DFT results

[rev-vdW-DF2] solid Fe(C14H14O) (C14H14O has SMILES CC(CC([O-])=C1C=CC=C1)c1cc[cH-]c1), molecular crystal, space group P212121, 4 formula units per primitive cell (remark: this method missed its lab check on differences between like compounds; this functional's sublimation energies depend on the pseudopotentials): static energy of sublimation ΔE_sub, phonons and molecular vibrations excluded = 114.2 kJ mol⁻¹, heat of sublimation at 298 K = 108.3 kJ mol⁻¹, negative of the intermolecular contribution to the lattice energy (−U_inter) = 116.6 kJ mol⁻¹, molecular relaxation energy (gas-phase minimum minus isolated molecule at its crystal geometry) = -2.4 kJ mol⁻¹
[PBE0-D4//rev-vdW-DF2] sublimation 1/2 Ti2(iPr-amd)2Cl6(s) → TiC8Cl3H17N2(g), molecular solid, P21/c, 2 f.u. per primitive cell (remark: the same calculation in rev-vdW-DF2 missed its lab check on differences between like compounds): static energy of sublimation ΔE_sub, phonons and molecular vibrations excluded = 104.3 kJ mol⁻¹, heat of sublimation at 298 K = 100.2 kJ mol⁻¹
[PBE0-D4//rev-vdW-DF2] solid W(C5H5)(allyl)(CO)2, hypothetical molecular solid isotypic with the chromium analogue, ordered approximant of a disordered crystal, P21/c, Z(primitive) = 8 (remark: the same calculation in rev-vdW-DF2 missed its lab check on differences between like compounds): static energy of sublimation ΔE_sub, phonons and molecular vibrations excluded = 93.1 kJ mol⁻¹, heat of sublimation at 298 K (approximated as static energy − 2RT) = 88.2 kJ mol⁻¹, D4 London dispersion contribution to the sublimation energy (no vibrations) = 88.3 kJ mol⁻¹
[rev-vdW-DF2] sublimation Cu3(C5BrF6N2)3(s) → Cu3(C5BrF6N2)3(g) (C5BrF6N2 has SMILES FC(F)(F)c1n[n-]c(C(F)(F)F)c1Br), molecular crystal, SG P21/c, 8 f.u./primitive cell, disordered structure treated as ordered (remark: this method missed its lab check on differences between like compounds; this functional's sublimation energies depend on the pseudopotentials): static energy of sublimation ΔE_sub, phonons and molecular vibrations excluded = 179.9 kJ mol⁻¹, heat of sublimation at 298 K (approximated as static energy − 2RT) = 174.9 kJ mol⁻¹, negative of the intermolecular contribution to the lattice energy (−U_inter) = 188.8 kJ mol⁻¹, molecular relaxation energy (gas-phase minimum minus isolated molecule at its crystal geometry) = -8.9 kJ mol⁻¹
[PBE0-D4//rev-vdW-DF2] solid Cu4Ni2(dmae)4(acac)2(OH)2Cl4, molecular solid, P21/c, 2 f.u. per primitive cell (remark: the same calculation in rev-vdW-DF2 missed its lab check on differences between like compounds; the crystal's electronic state is unsure): static energy of sublimation ΔE_sub, phonons and molecular vibrations excluded = 226.6 kJ mol⁻¹, heat of sublimation at 298 K (approximated as static energy − 2RT) = 221.7 kJ mol⁻¹, D4 London dispersion contribution to the sublimation energy (no vibrations) = 197.8 kJ mol⁻¹
[r2SCAN-D4//rev-vdW-DF2] solid Fe2(C4H8Se2)(CO)6 (C4H8Se2 has SMILES CC(C[Se-])C[Se-]), molecular crystal in the Pnma structure, primitive cell containing 4 formula units (remark: the same calculation in rev-vdW-DF2 missed its lab check on differences between like compounds): static energy of sublimation ΔE_sub, phonons and molecular vibrations excluded = 101.7 kJ mol⁻¹, heat of sublimation at 298 K = 97.1 kJ mol⁻¹, D4 London dispersion contribution to the sublimation energy (no vibrations) = 65.7 kJ mol⁻¹
[rev-vdW-DF2] solid Os(tmeda)(acac)2, molecular crystal, space group P-1, Z = 2 in the primitive cell, hypothetical structure based on the Ru analogue (remark: this method missed its lab check on differences between like compounds; this functional's sublimation energies depend on the pseudopotentials): static energy of sublimation ΔE_sub, phonons and molecular vibrations excluded = 135.5 kJ mol⁻¹, heat of sublimation at 298 K (approximated as static energy − 2RT) = 130.5 kJ mol⁻¹, negative of the intermolecular contribution to the lattice energy (−U_inter) = 141.9 kJ mol⁻¹, molecular relaxation energy (gas-phase minimum minus isolated molecule at its crystal geometry) = -6.5 kJ mol⁻¹
[r2SCAN+rVV10//rev-vdW-DF2] sublimation Mg2(C9H21Si2)4(s) → Mg2(C9H21Si2)4(g) (C9H21Si2 has SMILES C[Si](C)(C)C=C[CH-][Si](C)(C)C), molecular solid, SG P21, 2 f.u./primitive cell (remark: the same calculation in rev-vdW-DF2 missed its lab check on differences between like compounds): static energy of sublimation ΔE_sub, phonons and molecular vibrations excluded = 199.4 kJ mol⁻¹, heat of sublimation at 298 K (approximated as static energy − 2RT) = 194.5 kJ mol⁻¹
[r2SCAN-D4//rev-vdW-DF2] sublimation Fe2(StBu)2(NO)4(s) → Fe2(StBu)2(NO)4(g), molecular crystal, space group C2/m, Z = 1 in the primitive cell (remark: the same calculation in rev-vdW-DF2 missed its lab check on differences between like compounds): static energy of sublimation ΔE_sub, phonons and molecular vibrations excluded = 114.5 kJ mol⁻¹, heat of sublimation at 298 K = 108.9 kJ mol⁻¹, D4 London dispersion contribution to the sublimation energy (no vibrations) = 75.8 kJ mol⁻¹